DFT results

r2SCANh predicts that ScAgSe2 (P-3m1) has a calculated Eg of 1.55 eV. vdW-DF3-opt2 predicts that the (101) surface of Ag4Sn (I4/m) (10.6 Å film) has a calculated Eg of 0.00 eV. TASK gives a two-dimensional (2D) nanosheet of monoclinic AlB3N2P2 (Cm) (N = 2 layers) a calculated Eg of 1.99 eV. HSEsol gives the tetragonal Ni5CuAl4(110) surface (P4/mmm) (6.1 Å thin film) a calculated Eg of 0.00 eV. HSE06+D3(BJ) gives a two-dimensional (2D) nanosheet of triclinic Re2SSeTe2 (P-1) (layer number N = 1) a calculated Eg of 1.64 eV. HSE06 hybrid DFT predicts that the monoclinic Co2V2O7(010) surface (C2/m) (12.7 Å thin film) has a calculated Eg of 3.02 eV. r2SCAN meta-GGA gives the tetragonal Ag2HgGeSe4(100) surface (I-42m) (5.9 Å thin film) a calculated Eg of 1.41 eV. DFT-LDA predicts that the (100) surface of Ag3Sn (I4/mmm) (8.4 Å film) has a calculated Eg of 0.00 eV. In experiments on bulk Ag3Sn (Pmmn), the band gap is 0 eV (a metal, no gap). optB88-vdW predicts that the (110) surface of Mg2Sc2Pd (I4/mmm) (4.6 Å film) has a calculated Eg of 0.00 eV. rVV10 predicts that TaNbCSe2 (Cm) has a calculated Eg of 0.00 eV. HSE06 hybrid DFT gives triclinic RuCo3NiAg3 (P1) a calculated Eg of 0.00 eV. HSE06 hybrid DFT gives the tetragonal BaMnIrAs2(100) surface (I-4m2) (3.9 Å thin film) (remark: not the ground state) a calculated Eg of 0.00 eV. PBEsol+SOC gives the hexagonal TaFeB(10-10) surface (P-62m) (5.1 Å thin film) a calculated Eg of 0.00 eV. r2SCAN+rVV10 predicts that monoclinic Ti2NbC (C2/m) has a calculated Eg of 0.00 eV. r2SCAN+SOC predicts that a (0001)-oriented film of Hf2Se (thickness ≈ 12 Å) has a calculated Eg of 0.00 eV. r2SCAN meta-GGA predicts that the 4H-SiC(10-10) surface (10.7-Å-thick slab passivated with hydrogen) has a calculated Eg of 2.97 eV. In the lab, bulk SiC (4H, P63mc) shows a band gap of 3.2 eV (indirect). rVV10 predicts that rhombohedral Na2UI6 (R-3) (remark: doubtful: the gap is so narrow that the bands may be crossed or inverted) has a calculated Eg of 0.06 eV. mTASK gives the orthorhombic GaAlAsSb(010) surface (Pmm2) (10.5 Å thin film) a calculated Eg of 1.23 eV. HISS predicts that the (010) surface of Zn5SSe2Te2 (Cm) (6.1 Å film) (remark: doubtful: the step to a band edge, which was taken from another method's bands, may not hold here) has a calculated Eg of 3.03 eV. HSE06 hybrid DFT predicts that PdF4 (I41md) has a calculated Eg of 3.02 eV. r2SCAN+SOC predicts that the hexagonal PtPd5(11-20) surface (P-6m2) (4.1 Å thin film) has a calculated Eg of 0.00 eV. WC gives trigonal MgHgBeS3 (P3m1) a calculated Eg of 1.15 eV. r2SCAN meta-GGA gives the orthorhombic HfWSi(100) surface (Pnma) (6.9 Å thin film) a calculated Eg of 0.00 eV. HSE12 predicts that the monoclinic La3In2Ga2(010) surface (C2/m) (10.4 Å thin film) has a calculated Eg of 0.00 eV. HSE06 hybrid DFT predicts that the tetragonal LaCoGeN(100) surface (P4/nmm) (9.6 Å thin film) has a calculated Eg of 0.00 eV. DSH predicts that Cs4KCuO2Te (P4/mmm) has a calculated Eg of 3.70 eV. AM05 predicts that the tetragonal YFeSi(100) surface (P4/nmm) (12.0 Å thin film) has a calculated Eg of 0.00 eV. LDA (VWN) predicts that tetragonal NiPdCu4Zn6 (I4/mmm) has a calculated Eg of 0.00 eV. HSEsol gives the tetragonal Mg5STe4(100) surface (I-4m2) (4.5 Å thin film) (remark: doubtful: the cells may differ in a second way, such as a distortion that only some of them made, so their differences needn't come from the stated change) a calculated Eg of 3.10 eV. HISS predicts that tetragonal ZrTiGe (I4/mmm) has a calculated Eg of 0.00 eV. r2SCAN+SOC gives the rhombohedral RhPtCu2(11-20) surface (R3m) (6.6 Å thin film) a calculated Eg of 0.00 eV. SCAN+rVV10 predicts that a (110)-oriented film of CaYIr (thickness ~7 Å, Mg replacing the outermost Ca atoms) has a calculated Eg of 0.00 eV.